DFT results

Compound  Space group  System  Functional  Net moment [μB/atom]
Co3Si  I4/mcm  (101)-oriented surface, thickness t = 4.0 Å  HSE06  1.37
Fe2Mo  P63/mmc  (10-10)-oriented surface, thickness t = 4.0 Å  HSE06  2.00
Ti2Cr2CN3  R-3m  (11-20) surface, 4.4 Å film  TASK  0.59
Mn6In3GaAl2  Cm  -  PBEsol  1.27